Calculated properties

AlB<sub>4</sub>N<sub>5</sub> (Imm2) by MACE-MPA-0 (machine-learned potential) -> E<sub>form</sub> -1.10 eV/atom
Al<sub>4</sub>AgPt<sub>2</sub>Ni (Pmmm) by GGA-PBEsol -> calculated bandgap energy 0.00 eV
AgCrRh2 (P4/mmm) by r²SCAN (remark: doubtful: a missing or small moment may come from starting with too little spin, or none) -> volume per atom 14.0 A^3/atom
G-phase Al<sub>12</sub>Mn by MS-PBEl -> density of states within about 0.4 eV of the Fermi energy 0.269 states/eV per atom